Simulation summary

crystal; space group; system; functional; remark; result
the gas-phase ion-pair formation e⁻ + SiCl2(OiPr) → SiCl2⁻ + OiPr⁺ (rearranged) + e⁻; -; -; ωB97M-V//ωB97X-D3(BJ); not checked against measurements; 0 K thermochemical limit for the reaction 7.43 eV
isolated neutral Na–Au atom pair; -; lowest electronic state found, classical scattering by the repulsive part of the potential, Na striking Au at rest, by laboratory energy; scalar-relativistic r2SCAN; not checked against measurements; "nuclear stopping cross section per target atom at a projectile energy of 112 eV 79.1 eV Å²; nuclear stopping cross section per target atom at a projectile energy of 335 eV 143 eV Å²; nuclear stopping cross section per target atom at a projectile energy of 1117 eV 245 eV Å²; nuclear stopping cross section per target atom at a projectile energy of 3350 eV 366 eV Å²"
a-InGaZnO (In:Ga:Zn = 3:1:1); -; "O atom (bonded to 2 In and 1 Zn; 3.85 Å from the defect) at an O vacancy (charge +2; the missing O was bonded to 2 In and 2 Zn; nearest metals In at 2.0 Å, Zn at 2.3 Å, Zn at 2.3 Å, In at 3.0 Å and Zn at 3.4 Å)"; DFT (r2SCAN); "not checked against measurements; a learned potential made the glass; includes a lasting rearrangement of the glass; without the cell's charged background, about 0.2 eV higher per unit of positive charge; with the core hole its sign may differ"; "O 1s XPS binding energy shift (initial-state approximation) referenced to the mean of all O sites in the defect-free film 0.28 eV; initial-state contribution to the O 1s binding energy shift, referenced to the same atom with no defect present 0.46 eV"
bare α-Al2O3(0001); -; ligand transfer O* + BBr3 → O-BBr2* + Br*, which hands Br to a top Al atom (originally bonded to 3 O), 1.37 nm² cell; ωB97M-V//r2SCAN+rVV10; not checked against measurements; "intrinsic activation energy (relative to the adsorbed reactant) 0.09 eV; apparent activation barrier relative to the separated reactants -0.72 eV; reverse activation barrier, Ea,rev 2.61 eV; overall energy barrier (largest energy rise from any state to any later state) 0.09 eV"
amorphous-phase Ga2O3; -; "O atom (bonded to 3 Ga; 3.77 Å from the defect) at interstitial H (charge +1; as a hydroxyl; nearest metals Ga at 2.4 Å, Ga at 2.6 Å, Ga at 2.6 Å, Ga at 3.1 Å and Ga at 3.4 Å)"; DFT (r2SCAN); "such values missed their lab check; a learned potential made the glass; includes a lasting rearrangement of the glass"; "C_Q (e²qQ/h) of ¹⁷O 5.90 MHz; EFG tensor asymmetry 0.39"
[As(C2H4NO2)(OH)2] dissolved in water; -; "seesaw, singlet, ligand bound by 1 amine N and 1 carboxyl O; ligand, in any protonation state: glycinate"; ωB97M-V/SMD//B3LYP-D4 with no outer waters; -; "WBI of the As–N bond to the ligand's amino group 0.59; ligand carboxyl O–As Wiberg bond order 0.17; smallest Wiberg bond order among the As–OH bonds 0.77; As–OH Wiberg bond order (highest value) 0.84"
CH surface species on a NbSi2(10-12) slab with silicon termination; -; -; optB88-vdW//rev-vdW-DF2; the same calculation in rev-vdW-DF2 missed its lab check; ΔE_form (ref. CH4(g) and H2(g)) 0.71 eV
gas-phase ion-pair formation e⁻ + SbMe2(iPr) → SbMe(iPr)⁺ + CH3⁻ + e⁻; -; -; ωB97M-V//ωB97X-D3(BJ); not checked against measurements; 0 K thermochemical limit for the reaction 9.69 eV
a-InGaZnO (In:Ga:Zn = 1:4:1); -; "Ga atom (neighbours O at 1.83, 1.85, 1.87 and 1.89 Å; nearest metal Zn at 3.06 Å), defect-free, quenched sample 2"; LAK ΔSCF on r2SCAN geometries; "not checked against measurements; a learned potential made the glass"; Ga 2p core-level binding energy shift relative to the Ga average in the defect-free film -0.01 eV
the transition state in the aqueous cleavage of the Al-O bond of AlF2(H2O)-OAl(OH)2(H2O) (a cluster model of Al2O3) by acid hydrolysis with H3O⁺; -; "3 further explicit waters, etchant at 1 mol/L, hydrolysis; at this point: Al-O breaks"; B3LYP-D4/C-PCM; -; "r(Al–O_leaving) 2.826 angstrom; abs(ν_imag) 87 1/cm"
the transition state of the gas-phase reaction Ru(C2H5)Cp(CO)2 + Si(OH)4 → Ru(OSi(OH)3)(C2H5)(CO)2 + CpH; -; "singlet path; second reactant: a molecular model of a silanol, in a model with no Si-H; surface modeled: silica"; ωB97X-D3(BJ); another of the model's groups binds in the highest saddle, which may lie too low; "interatomic distance R(H-C) of the incipient bond 1.41 angstrom; MBO of the forming H–C bond 0.48"
pentane-2,4-dionate on the Rh(211) surface; -; 1.78 nm² cell, acac: acetylacetonate; RPBE//rev-vdW-DF2; not checked against measurements; E_f/adsorbate (mean) at 3.9 per nm², gas references CH4, H2O and H2 7.25 eV
Cu; Fm-3m; substitutional-interstitial Ta-H pair (Ta on the Cu site), 108-site supercell, 1.91 Å apart, sharing 3 host neighbours, H beside 3 Cu; DFT (r2SCAN); -; "excess relaxation volume of the pair over the two separated defects combined 1.6 Å³; largest displacement among the host lattice atoms 0.18 angstrom; q_Bader(Ta) 1.22 e; nearest Ta–Cu separation 2.58 angstrom; off-centre shift of tantalum relative to its lattice site 0.03 angstrom; q_Bader(H) -0.36 e"
w-Ga0.75Sc0.25N:La with La at 16.7% of cation sites; -; stress-free, one quasi-random Ga28Sc12La8N48 cell, single domain; DFT (PBEsol); the same calculation in r2SCAN+rVV10 missed its lab check; "piezoelectric modulus d33 17.7 pm/V; piezoelectric modulus d31 -7.9 pm/V; piezoelectric modulus d15 -8.8 pm/V; effective thin-film piezoelectric constant d33,f, clamped in plane, along c 8.93 pm/V"
the reaction Ta(HBr)(NH2)Br* → Ta(NH2)Br* + HBr* on N-terminated ε-TaN(10-11); -; -; RPBE//rev-vdW-DF2; this method puts whole depositions too far uphill; ΔE of reaction with adsorbates at infinite separation -0.41 eV
OH on O-precovered Mo(110) (half monolayer, threefold hollows, 2×1 periodicity); -; coverage 0.89 per nm², intact; RPA@PBEsol//r2SCAN+rVV10; not checked against measurements; adsorption energy (negative if bound) -3.85 eV
gas-phase reaction AlMe2(NEt2) → AlHMe2 + EtN=CHMe; -; -; r2SCAN-D4//PBE0-D3(BJ); "not checked against measurements; the saddle lies below the separated products"; Δ‡H at 298 K (one step) 121.6 kJ mol⁻¹
α-cristobalite SiO2(101) with 4.9 single silanols per nm²; -; reaction O-H* + Si(nPr)Cl3 → O-SiCl3* + C3H8 (first ligand exchange), 1.63 nm² cell; r2SCAN+rVV10; this method missed its lab check on barriers; "activation barrier from the adsorbed state 1.93 eV; relative energy of the transition state (zero = separated reactants) 1.34 eV; reverse reaction barrier relative to the adsorbed product state 2.93 eV; overall energy barrier including desorption (largest rise from any state to a later one) 1.93 eV"
the reaction Ru(cyclo[C(CH2CH2)CHCHCHCH])(EtCp)* → Ru(EtCp)* + cyclo[C(CH2CH2)CHCHCHCH]* on Ru(10-11); -; -; optB88-vdW//rev-vdW-DF2; the same calculation in rev-vdW-DF2 missed its lab check; activation energy from the adsorbed reactant 0.11 eV
amorphous-phase InGaZnO4; -; "O atom (bonded to 1 In and 2 Ga; 3.67 Å from the defect) at an O vacancy (charge +2; the missing O was bonded to 1 In, 2 Ga and 1 Zn; nearest metals Ga at 2.3 Å, In at 2.4 Å, Ga at 2.5 Å, Ga at 2.8 Å and Zn at 2.9 Å)"; DFT (r2SCAN); "not checked against measurements; a learned potential made the glass; without the cell's charged background, about 0.2 eV higher per unit of positive charge; with the core hole its sign may differ"; "O 1s XPS binding energy shift (initial-state approximation) referenced to the mean of all O sites in the defect-free film 0.53 eV; initial-state contribution to the O 1s binding energy shift, referenced to the same atom with no defect present 0.02 eV"
polar orthorhombic (Pca21) ZrO2 with Al on 6.25% of the cation sites and compensating vacancies on 1.56% of the O sites; -; clamped to the polar phase's (111) plane at +1% biaxial strain, in its own lowest orientation, one quasi-random Zr30Al2O63 cell; r2SCAN+rVV10; -; "average Bader charge of Al 2.59 e; average Bader charge of Zr 2.69 e; average Bader charge of O -1.36 e"
anatase-phase TiO2 in which 2 Mg and 4 Ta replace Ti atoms in a cell of 12 formula units; -; lowest arrangement found, stress-free, space group P-1, the ideal anatase cell's axes a ≤ b; PBEsol on r2SCAN+rVV10 geometries; not checked against measurements; "mean Born effective charge Z*aa of Ti 6.55 e; bb component of the Born effective charge tensor averaged over Ti sites 5.99 e; Born effective charge along c averaged over all Ti ions 5.28 e; mean Born effective charge Z*aa of Ta 6.46 e; bb component of the Born effective charge tensor averaged over Ta sites 7.23 e; Born effective charge along c averaged over all Ta ions 6.32 e"
Zr2Zn; I4/mmm; -; r2SCAN+rVV10//rev-vdW-DF2; "not checked against measurements; has imaginary modes"; "Gibbs energy of formation, harmonic approximation, 200 °C -0.206 eV atom⁻¹; Gibbs energy of formation, harmonic approximation, 300 °C -0.206 eV atom⁻¹; Gibbs energy of formation, harmonic approximation, 400 °C -0.205 eV atom⁻¹"
wurtzite AlN; P6_3mc; C_N–O_N center, in its lowest form at each charge; DD-r2SCAN; not checked against measurements; "relaxation volume ΔV_rel of the +1 charge state, Fermi energy at the valence band edge 2.9 Å³; relaxation volume in charge state +1 with the Fermi level at the conduction band minimum 9.9 Å³; biaxial strain coefficient of the formation energy ((001) plane, tensile strain positive) in charge state +1, Fermi energy at the valence-band maximum -19 meV/%; lowest slope of formation energy vs. tensile strain among defect orientations, uniaxial stress along [100], charge +1, Fermi level at the valence band maximum -13 meV/%; formation energy change per unit tensile strain under [100] uniaxial stress, highest value over orientations, q = +1, EF at the valence band maximum 0 meV/%"
C2H4_ad on the mixed Co–Si termination of CoSi(100) already covered by Si adatoms at an areal density of 15.4 nm⁻²; -; 1.17 nm² cell; rev-vdW-DF2; the surface itself rearranges; "net charge of the adsorbed species by Bader analysis -1.23 e; work function change upon adsorption, ΔΦ -0.24 eV; top harmonic vibrational frequency of the adsorbed species 2978 1/cm"
otherwise hydrogen-saturated 2×1 silicon (001) surface; -; band of the umbrella of GeH3 bonded to Ge (one mode per cell) at the reacting site after the step GeH4(g) → GeH3* + H* (at the two atoms of one dimer (bare Si and bare Ge)), 2.4 nm² cell; DFT (PBEsol); the product may have lower forms; band position (harmonic approximation) 733 1/cm
β-Si3N4 (0001) surface with NH2 and NH densities of 6.0 and 6.0 nm⁻², respectively; -; reaction N-H* + Hf(NEt2)4 → N-Hf(NEt2)3* + HNEt2 (first ligand exchange), 1.50 nm² cell; rev-vdW-DF2//r2SCAN+rVV10; not checked against measurements; "adsorption energy before reaction (negative if bound) -0.80 eV; overall reaction energy, from separated reactants to separated products -0.39 eV; reaction energy for the lowest-energy site found, between separated reactants and separated products -0.45 eV; reaction energy excluding product desorption (separated reactants to adsorbed products) 0.27 eV"
aqueous reaction in which the HO2⁻ anion oxidizes the germanium–silicon bond of the SiGe model cluster GeH2(SiH3)-SiH3; -; 2 further explicit waters, etchant at 1 mol/L, multistep oxidation; ωB97M-V/C-PCM//B3LYP-D4; "this method missed its lab check; the change with temperature is unreliable; ωB97M-V's barriers for Ge and SiGe are far above those from measured etch rates"; log10 of the reaction rate per bond in 1/s from the Eyring equation at 80 °C with 1 M etchant 5.8
gaseous Zn(Me-amd)2⁻; -; doublet, rearranged, anion of: bis(N,N'-dimethylacetamidinato)zinc; ωB97X-D3(BJ); the ion is at best metastable; closest Zn-N distance 1.998 angstrom
monoclinic (P21/c) Hf0.5Zr0.5O2 with Gd on 12.5% of the cation sites, Ce on 6.25% of the cation sites and compensating vacancies on 3.12% of the O sites; -; stress-free, one quasi-random Hf13Zr13Gd4Ce2O62 cell; r2SCAN+rVV10; -; "mass density 7.781 g cm⁻³; ω_eff of the polar phonons 323 1/cm"
splitting of CH3N(C)CH2* into CH3NC* + CH2* on the mixed aluminum/cobalt-terminated CoAl(110) surface; -; -; optB88-vdW//rev-vdW-DF2; "the same calculation in rev-vdW-DF2 missed its lab check; the program warned about an electronic state"; activation energy from the adsorbed reactant 0.93 eV
Pca2_1 HfO2 (101) slab in vacuum (8 cation layers); -; polar axis c, with 3 NH3 taken up on each face per 36 Å² cell; r2SCAN+rVV10; "not checked against measurements; includes the effect of the field from its faces' net charge; it may have no barrier to the lower form; only metastable"; "surface excess energy per unit area relative to the parent crystal and gaseous NH3 at 0 K, averaged over both sides 0.763 J m⁻²; energy above the monoclinic bulk (space group P21/c), with NH3 referenced to the free molecule at 0 K 261.5 meV per cation; binding energy per adsorbed NH3 relative to the pristine film (negative for favorable binding) -1.217 eV; excess energy over the most stable geometry identified for the same slab 24 meV per cation"